Calculated properties

With PBEsol on HSE06 geometries, we obtain for a complex of a substitutional gallium impurity and a substitutional selenium impurity in elemental silicon (charge 0, spin 1/2, about C3v symmetry, nucleus: Si with 4 Si at 2.36 Å, 5.83 Å from the atom with the most spin, mean of 6 alike) (remark: probably depends on the cell's size; the isotropic part lacks core polarization) an isotropic part of the ²⁹Si hyperfine tensor of -19.7 MHz and an anisotropic part b of the silicon-29 hyperfine interaction (where A∥ = a + 2b) of -0.41 MHz.

With DD-PBE0 on HSE06 geometries, we obtain for Mg on Si's site next to vanadium (V, which isn't a vacancy) on Si's site in 4H-SiC (P63mc) (4H polytype, charge -2, spin 1/2, on the quasi-cubic site of Si and the quasi-cubic site of Si, about C1 symmetry, nucleus: Si with 4 C at 1.82 to 1.90 Å, 3.05 Å from the atom with the most spin) (remark: the isotropic part lacks core polarization) an isotropic part of the ²⁹Si hyperfine tensor of -31.0 MHz and an anisotropic part b of the silicon-29 hyperfine interaction (where A∥ = a + 2b) of -1.34 MHz.

With hybrid DFT (HSE06), we obtain for a complex of a gallium-on-silicon substitution and a tin-on-silicon substitution in quartz (silicon(IV) oxide) (P3_221) (charge 0, spin 1/2, about C1 symmetry, nucleus: Si with 4 O at 1.59 to 1.62 Å, 3.34 Å from the atom with the most spin) (remark: the isotropic part lacks core polarization) an isotropic part of the ²⁹Si hyperfine tensor of 0.88 MHz and an anisotropic part b of the silicon-29 hyperfine interaction (where A∥ = a + 2b) of -0.39 MHz.

Calculations on Ge on Si's site next to Hf on Si's site in beta-Si3N4 (P63/m) (charge -1, spin 1/2, about C1 symmetry, nucleus: Si with 4 N at 1.65 to 1.75 Å, 3.06 Å from the atom with the most spin) with hybrid DFT (HSE06) (remark: this charge is never the stable one; the isotropic part lacks core polarization) yield an isotropic part of the ²⁹Si hyperfine tensor of -61.1 MHz and an anisotropic part b of the silicon-29 hyperfine interaction (where A∥ = a + 2b) of -2.97 MHz.